Calculated properties

At the DFT (r2SCAN) level, the (010) In4O3Te3 surface in Cm, monoclinic (8.3 Å thick) shows a conduction band minimum below the vacuum level of 4.53 eV.

According to DFT (r2SCAN), the (010) GeCSi6 surface in Cm, monoclinic (9.1 Å thick) has a conduction band minimum below the vacuum level of 5.02 eV.

According to DFT (PBEsol), the (10-10) surface of Cu2InAlO4 in P-3m1 (10.6 Å film) has a conduction band minimum below the vacuum level of 4.47 eV.

According to DFT-LDA, a two-dimensional structure of BiSbSe3 in C2/m, monoclinic (1 ML) has a conduction band minimum below the vacuum level of 5.15 eV.

At the hybrid DFT (HSE06) level, a two-dimensional structure of diarsenic triselenide in R-3m, rhombohedral (1 ML) shows a conduction band minimum below the vacuum level of 4.40 eV.

According to DFT-LDA, a sheet of PtSe2 has a conduction band minimum below the vacuum level of 4.73 eV.

At the r2SCAN+D3(BJ)-ATM level, the (001) cubic scandium(III) nitride surface (15.8 Å thick) shows a conduction band minimum below the vacuum level of 3.37 eV.

At the PW91 level, the (100) AlIn2As2Sb surface in Imm2, orthorhombic (6.4 Å thick) shows a conduction band minimum below the vacuum level of 4.59 eV.